When the ligand transfer F* + SiHCl(CH3)2 → Cl* + SiHF(CH3)2, which hands Cl to a top Al atom (originally bonded to 3 O and 3 F) on fluorinated α-Al2O3(0001), with 15.3 F per nm² (1.37 nm² cell) is calculated with RPBE//r²SCAN+rVV10 (remark: r2SCAN+rVV10 missed its lab check on barriers; a surface atom is also pulled from its site), the energy barrier from the adsorbed state is 3.27 eV, the energy of the TS referenced to the separated reactants is 3.43 eV, the backward barrier from the adsorbed product state is 1.91 eV and the effective barrier including desorption, defined as the largest rise from any state to a later state is 3.43 eV.

When the ionizing collision of an electron with a free TaCl2I molecule producing TaClI + Cl⁺ + 2e is calculated with PBE0-D3(BJ)//ωB97X-D3(BJ) (remark: not checked against measurements; a ground state's spin is unsure), the thermodynamic threshold energy at 0 K is 17.76 eV.

When the gas-phase reaction BiH2(CF3) → BiH + CHF3 is calculated with CCSD(T)//PBE0-D3(BJ) (remark: not checked against measurements; spin-orbit coupling is treated only roughly), the ΔH(298 K) of reaction is -39.4 kJ mol⁻¹.

When the reaction O-H* + InMe3 → O-InMe2* + CH4 (InMe3 = trimethylindium) on amorphous SiO2 with 4.1 OH per nm² (1.45 nm² cell, gas at 10 Pa) is calculated with transition-state theory on ωB97M-V//r²SCAN+rVV10 (remark: r2SCAN+rVV10 missed its lab check on sticking probabilities; one patch of a glass that a learned potential made; the slab has a lower form), the Arrhenius activation energy for reaction from the adsorbed state (250 °C) is 0.32 eV, the log10 of the first-order rate constant for reaction of the adsorbed species, in s⁻¹, at 250 °C is 9.6, the log k_b (base 10, backward reaction, s⁻¹) at 250 °C is -3.8 and the log10 of the reactive sticking coefficient at 250 °C is -1.3.

We ran LAK + Boltzmann transport with a constant mean free path on orthorhombic In3Au3Sr (space group Pmmn) (structure optimized with r2SCAN, axes chosen so that c > b > a) (remark: not checked against measurements) and found that its orbital MR (B ⊥ I, Bλ = 100 T nm, three-axis average) is 4.0 %, its orbital MR (B ⊥ I, Bλ = 1000 T nm, three-axis average) is 76 %, its longitudinal orbital MR (three-axis average, field × mean free path = 100 T nm) is 2.6 % and its longitudinal orbital MR (three-axis average, field × mean free path = 1000 T nm) is 29 %.

When the Cl_O defect in a-In-Zn-O (In/Zn = 1/3) is calculated with DD-PBE0 (remark: a learned potential made the glass; not checked against measurements; some sites trap no further electrons; some of its traps are shallow in r2SCAN, and may ionise in a larger cell), the standard deviation of the (+1/-1) charge transition level over sites is 0.41 eV.

We ran rev-vdW-DF2 on a single Al adatom on monolayer h-BN (unreacted adsorbed state) (remark: the same calculation in r2SCAN+rVV10 missed its lab check) and found that its E_bind vs. free atom (> 0 if bound) is 0.32 eV.

When the reaction HfCpCl3 → HfCl3* + C5H5* (HfCpCl3 = trichloro(cyclopentadienyl)hafnium) on bare Pt(111) surface (1.07 nm² periodic slab, gas held at 10 Pa) is calculated with transition-state theory on r²SCAN+rVV10 (remark: this method missed its lab check on sticking probabilities; a lower path may exist; its electronic state is in doubt; the saddle covers only part of the step; with estimated vibrations), the log10 of net reaction events per site per second at 150 °C, disregarding competing reactions is 4.1, the log10 of net reaction events per site per second at 250 °C, disregarding competing reactions is 4.1, the log10 of net reaction events per site per second at 350 °C, disregarding competing reactions is 4.1 and the log10 of net reaction events per site per second at 450 °C, disregarding competing reactions is 4.0.

We ran ωB97M-V//ωB97X-D3(BJ) on the gas-phase dissociation InMe2(SH)⁻ → InMe2⁻ + SH (remark: not checked against measurements) and found that its dissociation energy D_0 is 2.79 eV.

We ran HSE06 on an O vacancy in the interfacial region of orthorhombic Hf0.5Zr0.5O2(100) on amorphous SiO2 (1.9 Å from interface 1 in a-SiO2, coordinated by 2 Si) (remark: one site in one model; this method missed its lab check) and found that its A_iso(29Si) of the atom with the highest spin population, q = +1 is -1243.5 MHz.

When trichloro(propyl)silane adsorbed on amorphous Si3N4 surface with 4.3 NH2 nm⁻² and 4.3 NH nm⁻² (1.16 nm² periodic slab, gas held at 10 Pa) is calculated with transition-state theory on rev-vdW-DF2//r²SCAN+rVV10 (remark: not checked against measurements; one patch of a glass that a learned potential made; the slab has a lower form), the base-10 logarithm of the equilibrium fractional coverage of the intact adsorbate at 250 °C, without reactions is -8.4.

When the reaction Ru(EtCp)2 → C14H17Ru* + H* (by C-H scission, and then H2O leaves to the gas; Ru(EtCp)2 = bis(ethylcyclopentadienyl)ruthenium) at a full inhibitor layer of aniline (bound by aniline + OH* → C6H6N* + H2O; 4.2 per nm²), less one molecule per cell, on Cu2O(100) with 5.6 bridging OH/nm² (model of native copper oxide) (1.43 nm² periodic slab, gas held at 10 Pa) is calculated with transition-state theory on HSE06-D3(BJ)//r²SCAN+rVV10 (remark: not checked against measurements; an unconfirmed saddle; with estimated vibrations), the log10 of net reaction events per site per second at 150 °C, disregarding competing reactions is -14.4, the log10 of net reaction events per site per second at 250 °C, disregarding competing reactions is -11.2 and the log10 of net reaction events per site per second at 350 °C, disregarding competing reactions is -8.9.

When Cl on O's site in monoclinic ZrO2 (space group P21/c) (charge -1, on the O site with 3 Zr at 2.05 to 2.16 Å) is calculated with r2SCAN (remark: such values missed their lab check), the O 1s binding energy shift from the defect-free crystal in the initial-state approximation, for one atom 3.0 Å from the defect centre (lower value of 2 site types at this distance) is -0.12 eV, the initial-state chemical shift of the oxygen 1s binding energy, referenced to the perfect lattice, for the atom with the higher value of 2 distinct kinds lying 3.0 Å from the centre of the defect is 0.05 eV, the O 1s initial-state CLS (binding-energy scale, perfect-crystal reference) of one atom at a distance of 3.1 Å from the defect centre is -0.15 eV, the O 1s initial-state CLS (binding-energy scale, perfect-crystal reference) of one atom at a distance of 3.3 Å from the defect centre is -0.10 eV and the O 1s initial-state CLS (binding-energy scale, perfect-crystal reference) of one atom at a distance of 4.4 Å from the defect centre is 0.27 eV.

We ran HISS on interstitial B in monoclinic HfO2 (space group P21/c) (net spin 0 μB at charge +3 and 1 μB at charge +2, in a metastable form at charge +3) (remark: one charge is never the lowest (negative U); from an extrapolated curve; such barriers missed their lab check, and real ones can be far lower) and found that its classical electron-capture energy barrier from the crossing of the configuration-coordinate curves, initial charge +3 is 0.00 eV and its Marcus barrier height for electron trapping at the defect with charge +3 is 0.01 eV.

When the Zn + La system (two neutral atoms in free space) (pair energy minus the sum of the isolated-atom energies, lowest state found) is calculated with scalar-relativistic CCSD(T) (remark: not checked against measurements), the V(r = 0.9 Å) is 278.3 eV, the V(r = 1 Å) is 173.2 eV, the V(r = 1.1 Å) is 111.9 eV, the V(r = 1.2 Å) is 74.46 eV, the V(r = 1.3 Å) is 50.38 eV and the V(r = 1.4 Å) is 34.42 eV.

When CH3O adlayer on the Hf/N-terminated HfN(100) surface (lateral cell area: 1.03 nm²) is calculated with rev-vdW-DF2 (remark: not checked against measurements; the surface itself rearranges; the program warned about an electronic state; may be far too high, as forms that rebuild the surface were set aside), the average formation energy per adsorbate at a coverage of 12.7 nm⁻², relative to gas-phase CH4, H2O and H2 is 0.15 eV.

We ran r²SCAN+rVV10 on the ligand transfer F* + Si(CH3)4 → CH3* + SiF(CH3)3, which hands CH3 to a top Mg atom (originally bonded to 5 F) on MgF2(110) surface (A = 1.58 nm² per surface cell) (remark: not checked against measurements) and found that its E_ads before reaction (negative = bound) is -0.93 eV and its reaction energy from the separated reactants to the adsorbed products, before desorption is 0.92 eV.

When the reaction SiH2Cl2(g) → SiHCl2* + H* (dissociative adsorption; SiHCl2 goes to the Sn atom and H to the Si atom) at the two atoms of one dimer (bare Si and bare Sn) on 2×1 reconstruction of the clean Si(001) surface (lateral cell area of 2.36 nm²) is calculated with r²SCAN+rVV10 (remark: the saddle covers only part of the step), the ΔE_ZPE of the intrinsic activation barrier (adsorbed state → TS) is -0.05 eV and the ZPE correction to the transition state energy, referenced to the separated reactants is -0.03 eV.

When interstitial H in a non-crystalline In-Ga-Zn mixed oxide (In:Ga:Zn = 5:1:6 by moles of metal) (162-atom supercell, sample 5) is calculated with HISS + transition-state theory with r²SCAN prefactors (remark: a learned potential made the glass; the activation energy is too high, to judge by measurements), the activation energy for defect diffusion (charge +1, 100–400 °C) is 1.03 eV and the log10 of the diffusion prefactor in cm²/s (charge +1, 100 to 400 °C) is -1.7.

We ran PBE0-D3(BJ)/SMD//B3LYP-D4 on the aqueous cleavage of the In-O bond of In(OH)2(H2O)-OZn(OH)(H2O)2 (a cluster model of an oxide of In, Ga, Zn or Sn, such as IGZO or ITO) by H3PO4 (extra explicit H2O: 3, etchant: 1 mol/L, path: alternative to lowest found, mechanism: metal binds incoming group first) (remark: this method missed its lab check; the vibrations don't confirm a saddle; the metal has fewer neighbors than in many solids, so may react far more easily than its film; the metal may hold too few waters; ωB97M-V's barriers on metals are below measured ones; forms with a further bridge, which can be much lower, were left out) and found that its effective activation Gibbs energy at 25 °C (maximum rise above the lowest preceding minimum, reactants included) is 24.3 kJ mol⁻¹.

When hydrogen interstitial near the heterointerface of an amorphous Al2O3 film on amorphous In3GaZn2O8 (site in a-In3GaZn2O8 at 0.5 Å from interface no. 1, bound to 1 O in the +1 state and to 1 Ga plus 1 Zn in the -1 state) is calculated with HSE06 (remark: one site in one model; this method missed its lab check), the A_iso(1H) of the atom with the highest spin population, q = 0 is 1375.6 MHz.

We ran PBEsol on a perovskite CaTiO3 supercell of 8 formula units with 1 Ti replaced by Mg and 1 O removed (lowest-energy configuration found, zero stress, space group P1, pseudocubic axes with a ≤ b ≤ c) (remark: not checked against measurements) and found that its lattice constant a is 3.804 angstrom, its unit cell parameter b is 3.818 angstrom, its lattice parameter c is 3.821 angstrom, its formula-unit volume is 55.48 Å³, its mean angle subtended at a shared anion by adjacent octahedral cations is 153.5 deg and its max(abs(α − 90°), abs(β − 90°), abs(γ − 90°)) is 1.1 deg.

We ran r²SCAN+rVV10 on wurtzite-structure GaN containing 12.5 at.% zinc and 12.5 at.% hafnium relative to total cations (fully relaxed Ga36Zn6Hf6N48 supercell, one special quasi-random structure) and found that its mean Z* of Ga normal to the c axis is 2.69 e, its average Born effective charge of Ga along the c axis is 2.82 e, its mean Z* of Hf normal to the c axis is 3.51 e, its average Born effective charge of Hf along the c axis is 4.11 e, its mean Z* of Zn normal to the c axis is 1.92 e and its average Born effective charge of Zn along the c axis is 2.04 e.

We ran scalar-relativistic CCSD(T) on the Sn + Pb system (two neutral atoms in free space) (lowest state found, head-on (180° c.m. scattering), c.m. energies) (remark: not checked against measurements; lacks spin-orbit coupling, which matters here) and found that its distance of closest approach r_0 at E = 1 eV is 2.122 angstrom, its distance of closest approach r_0 at E = 3 eV is 2.001 angstrom, its distance of closest approach r_0 at E = 10 eV is 1.796 angstrom, its distance of closest approach r_0 at E = 30 eV is 1.561 angstrom and its distance of closest approach r_0 at E = 100 eV is 1.286 angstrom.